Within r²SCAN on HSE06 geometries, a Mg–Al defect pair (MgGa–AlGa) in wurtzite GaN (charge 0, spin 1/2, about C1 symmetry, nucleus: N with 3 Ga at 1.90 to 1.91 Å and 1 Mg at 2.04 Å, 3.34 Å from the atom with the most spin) (remark: may not be the lowest state of this charge; not fully relaxed; the cell is far too small for this state; in a test radical the isotropic part was over 25% off the all-electron value) is found to have an isotropic hyperfine parameter A_iso of ¹⁴N of 1.64 MHz and an axial part b of the ¹⁴N hyperfine interaction (A∥ = a_iso + 2b) of 1.64 MHz.
Be on Al's site next to Zn on Al's site in wurtzite AlN [P63mc] (charge -1, spin 1/2, about Cs symmetry, nucleus: N with 3 Al at 1.85 to 1.86 Å and 1 Zn at 1.96 Å, 3.32 Å from the atom with the most spin) was studied in r²SCAN on HSE06 geometries (remark: in a test radical the isotropic part was over 25% off the all-electron value), where its isotropic hyperfine parameter A_iso of ¹⁴N equals 2.16 MHz and its axial part b of the ¹⁴N hyperfine interaction (A∥ = a_iso + 2b) equals 2.23 MHz.